First-principles data

According to r2SCAN ΔSCF, the ($\mathrm{Ga_{As}}$–$\mathrm{Zn_{Ga}}$) defect complex in gallium arsenide GaAs (charge -1, atom: Ga with 3 Ga at 2.38 Å and 1 Zn at 3.07 Å, part of the defect) (remark: such values missed their lab check, which had only other elements; one k-point can split like atoms by about 0.3 eV) has a Ga 2p initial-state CLS vs. defect-free bulk of -0.78 eV.